Simulation summary

Within r2SCAN ΔSCF on r2SCAN+rVV10 geometries, a C atom (bonded to 3 H and N; one of 6 alike) of intact adsorbed HfCp(NMe2)3 on clean p(2×2)-reconstructed Si0.5Ge0.5(100) surface with asymmetric dimers (surface coverage 0.82 nm⁻²) (remark: not checked against measurements; one random arrangement of the alloy; partly dissociated, with a bond stretched by over 18%; at best metastable, as a reacted form is lower) is found to have a C 1s binding energy shift vs. C bound to 3 H and N in HfCp(NMe2)3 vapor of -0.67 eV, a C 1s XPS binding energy shift due to initial-state effects, relative to C attached to 3 H and N in HfCp(NMe2)3 precursor vapor of 1.10 eV and a final-state contribution to the C 1s core-level shift relative to C bonded to 3 H and N in gas-phase HfCp(NMe2)3 of -1.77 eV.